Ru [P63/mmc], Ti-O pair (Ti on Ru's site and interstitial O), 96-site supercell, 3.13 Å apart, sharing 2 host neighbours, O beside 4 Ru
functional: r²SCAN
change in total relaxation volume on association of the two defects: 0.0 Å³
maximum host-atom displacement: 0.38 Å
partial charge on titanium from Bader analysis: 1.42 e
closest Ti-Ru contact: 2.62 Å
offset Δr(Ti) from the lattice site: 0.04 Å
partial charge on oxygen from Bader analysis: -0.96 e

Mo [Im-3m], pair of off-center substitutional F atoms on Mo sites, 108-site cell, d = 2.52 Å (sites 4.46 Å apart), 3 host neighbours in common, CN(F–Mo) = 5 for each F
functional: r²SCAN
change in total relaxation volume on association of the two defects: 1.5 Å³
maximum host-atom displacement: 0.19 Å
partial charge on fluorine from Bader analysis: -0.80 e
closest F-Mo contact: 2.17 Å
offset Δr(F) from the lattice site: 1.17 Å